Computed values

Within HSE06, a near-interfacial Si DB (three back bonds to C) with added S in a stack of SiO2 on {0001}-oriented 4H-SiC (interface 1 (SiO2 on the silicon face, (0001), of 4H-SiC), 0.8 Å into the 4H-SiC) (remark: one site in one model; shallow levels aren't counted; a lower structure may be missing; the passivant also bonds to other atoms; its rebonding leaves an atom further out short of a bond; its depth differs with its charge) is found to have a stable charge with the Fermi level at the VBM of 4H-SiC of 1 e and a stable charge with the Fermi level at the CBM of 4H-SiC of -1 e.